formula & space group & case & functional & remark & result \\
\hline
Si & Fd-3m & 1/2[1-10](111) slip, on the shuffle plane, electron density n_e = 2×10²⁰ /cm³ (free carriers) & PBEsol on r²SCAN geometries & not checked against measurements & unstable SFE with out-of-plane relaxation only 1435 mJ/m² \\
C & Fd-3m & slip by 1/2[1-10] on (111), in the shuffle set & PBEsol on r²SCAN geometries & not checked against measurements & unstable SFE with out-of-plane relaxation only 9700 mJ/m² \\
Hf & P63/mmc & 1/3[2-1-10](0001) slip & PBEsol on r²SCAN geometries & not checked against measurements & unstable SFE with out-of-plane relaxation only 596 mJ/m² \\
SiC & P63mc & slip by 1/3[2-1-10] on (0001), 4H polytype, in the shuffle set, with 10×10²⁰ free electrons per cm³ & LDA on r²SCAN geometries & not checked against measurements & unstable stacking energy, atoms relaxed laterally as well as along the fault normal 3379 mJ/m² \\
BeSe & F-43m & 1/2[1-10](110) slip & PBEsol on r²SCAN geometries & not checked against measurements; the true top may lie between two points & unstable stacking energy, atoms relaxed laterally as well as along the fault normal 1232 mJ/m² \\
HfSi2 & Cmcm & [10-1](010) slip, interplanar spacing at the slip plane 1.55 Å, lattice parameters c < a < b & r²SCAN & not checked against measurements & unstable SFE with out-of-plane relaxation only 1544 mJ/m²; fractional slip displacement at the energy maximum, relaxed only along the plane normal 0.25; maximum restoring stress, relaxation along the plane normal only 19.92 GPa \\
InAs & F-43m & slip by 1/2[1-10] on (111), in the shuffle set, with 2×10²⁰ free electrons per cm³ & LDA on r²SCAN geometries & not checked against measurements & unstable stacking energy, atoms relaxed laterally as well as along the fault normal 652 mJ/m² \\
Au & Fm-3m & slip by 1/2[1-10] on (111) & PBEsol on r²SCAN geometries & not checked against measurements & unstable SFE with out-of-plane relaxation only 290 mJ/m² \\